First-principles data

crystal; method; remark; reaction energy (each species adsorbed separately) [eV]
reaction Ru(C2H5)Cp(CO)2* + H* → RuCp(CO)2* + C2H6* on Ru(10-15); rev-vdW-DF2; this method puts whole depositions too far uphill; -1.38
H-transfer step from adsorbed NH2NH to the Mo(111) surface, NH2NH* → NHNH* + H*; rev-vdW-DF2; not checked against measurements; -0.18